PET-OMat-S (machine-learned potential) run on InGa3As4 (I-42m) finished: atomic volume = 25 A^3/atom
r2SCAN meta-GGA run on monoclinic Ga₄N₂PSb (Cm) finished: atomic volume = 19 A^3/atom
BLYP run on cubic TaRhCu₄ (F4̄3m) finished: atomic volume = 14 A^3/atom
HSE06 hybrid DFT run on tetragonal CuAl₂Se₄ (I4̄2m) finished: atomic volume = 23 A^3/atom